{"formula": "OH-terminated α-cristobalite SiO₂(101) with 4.9 OH nm⁻² as single silanols", "case": "reaction O-AlMe(OiPr)* + H2O → O-AlMe(OH)* + iPrOH (co-reactant's ligand exchange; following O-H* + AlMe2(OiPr) → O-AlMe(OiPr)* + CH4; the grafted Al is bonded to one O and one OH of the surface), 1.63 nm² surface cell", "xc": "RPBE//r²SCAN+rVV10", "remark": "not checked against measurements; includes a rearrangement of the surface", "initial-state adsorption energy ΔE_ads (negative if energetically favourable) [eV]": -0.69}